Computed values

According to r2SCAN, Sr3Ag [Pnma, No. 62] has a hydrostatic bulk modulus of 16.1 GPa.